When a Sn-on-As substitution (SnAs) (site 1 of 3) in Cu3AuBa2As4 (C222) (1 in every 12 substituted) is calculated with DFT-PBEsol, the density of states within about 0.4 eV of the Fermi level is 0.346 states/eV per atom.
When ordered Hf2.5Zr0.5O (C2) is calculated with DFT-r2SCAN, the density of states within about 0.4 eV of the Fermi level is 0.522 states/eV per atom and the energy of mixing from Zr3O and Hf3O in the P6322 structure is 0.853 meV/atom.
When a neutral vacancy on the W sublattice (VW) (next to 4 Se and 2 Te) in ordered TaWSe3.5Te0.5 (Pm) (24-atom simulation cell) is calculated with rVV10, the density of states within about 0.4 eV of the Fermi level is 0.430 states/eV per atom.
We ran r2SCAN+SOC on W13Ta3 (Amm2) and found that its density of states within about 0.4 eV of the Fermi level is 0.345 states/eV per atom.
We ran rev-vdW-DF2 on an In-on-Mg substitution (InMg) in GaCuMg4 (I422) (1 in every 16 substituted) and found that its density of states within about 0.4 eV of the Fermi level is 0.378 states/eV per atom.
We ran DFT-HSE06 on a Pb-on-Ir substitution (PbIr) in rutile-type IrO2 (1 in every 8 substituted) and found that its density of states within about 0.4 eV of the Fermi level is 0.356 states/eV per atom.
When an Al-on-Hg substitution (AlHg) in HgMnTe2 (R-3m) (1 in every 7 substituted) is calculated with DFT (LDA), the density of states within about 0.4 eV of the Fermi level is 0.505 states/eV per atom, the spin polarisation near the Fermi level is 10.83 %, the net spin moment of the cell is 23.06 μB and the largest spin moment on one atom is 3.692 μB.
When a neutral Ag-on-Ni antisite (site 1 of 3) in La2Ni4AgP3 (P-4m2) (30-atom cell) is calculated with DFT-r2SCAN, the density of states within about 0.4 eV of the Fermi level is 0.479 states/eV per atom.
We ran v2-sregTM on RhLa6Sb2 (P31m) and found that its density of states within about 0.4 eV of the Fermi level is 1.243 states/eV per atom.
We ran optPBE-vdW on a Cu-on-Ni substitution (CuNi) in NiPt2Y3 (P4/mmm) (x_Cu = 25%) (remark: doubtful: the k-mesh, or the interpolation on it, may be too coarse) and found that its density of states within about 0.4 eV of the Fermi level is 0.649 states/eV per atom.
We ran HSEsol on a Bi-on-In substitution (BiIn) (4-fold site) in In7Pt3 (Im-3m) (1 in every 28 substituted) and found that its density of states within about 0.4 eV of the Fermi level is 0.202 states/eV per atom.
When WNb2Se2Te4 (P3m1) is calculated with rVV10, the density of states within about 0.4 eV of the Fermi level is 0.651 states/eV per atom.
We ran DFT-PBEsol on a neutral vacancy on the Hf sublattice (VHf) (site 2 of 2) in NbTaHfN3 (P3m1) (48-atom simulation cell) and found that its density of states within about 0.4 eV of the Fermi level is 0.259 states/eV per atom.
When a Pt-on-Sn substitution (PtSn) in Sn2Co (I4/mcm) (1 in every 16 substituted) is calculated with optB88-vdW, the density of states within about 0.4 eV of the Fermi level is 0.703 states/eV per atom.
When Zr substituting for Ti in Hf3TiAs4 (P3m1) (1 in 4) is calculated with DFT-PBEsol, the density of states within about 0.4 eV of the Fermi level is 0.345 states/eV per atom.
When a neutral Al vacancy in TiAlV2C4 (P-1) (32-atom cell) is calculated with DFT-r2SCAN, the density of states within about 0.4 eV of the Fermi level is 0.279 states/eV per atom.
When Ba4AgP (P2/m) is calculated with DFT-HSE06, the density of states within about 0.4 eV of the Fermi level is 0.753 states/eV per atom.
We ran optB88-vdW on a neutral Sn-on-Sb antisite defect (SnSb) (site 2 of 3) in Sn2Ba2Sb3 (P-1) (28-atom simulation cell) and found that its density of states within about 0.4 eV of the Fermi level is 0.327 states/eV per atom.
We ran DFT-PBEsol on Zr2Ni12Si7 (P-3) and found that its density of states within about 0.4 eV of the Fermi level is 0.530 states/eV per atom.
When Ga substituting for Cu in MnPtCu2 (I4/mmm) (25% Ga) is calculated with DFT-PBEsol, the density of states within about 0.4 eV of the Fermi level is 0.384 states/eV per atom, the spin polarisation near the Fermi level is -18.24 %, the net spin moment of the cell is 7.927 μB and the largest spin moment on one atom is 3.630 μB.
We ran mBEEF on TaHf2S2Se4 (P3m1) and found that its density of states within about 0.4 eV of the Fermi level is 0.262 states/eV per atom.
When Ru3BiO6 (R3) is calculated with DFT-PBEsol, the density of states within about 0.4 eV of the Fermi level is 0.644 states/eV per atom.
When AgMnTiS4 (Imma) is calculated with DFT-HSE06 (remark: doubtful: it relaxed to a cell whose proportions differ from the given one's by over 8%), the density of states within about 0.4 eV of the Fermi level is 0.058 states/eV per atom and the largest spin moment on one atom is 4.005 μB.
When Ti2AlN (R3m) is calculated with DFT-r2SCAN, the density of states within about 0.4 eV of the Fermi level is 0.430 states/eV per atom.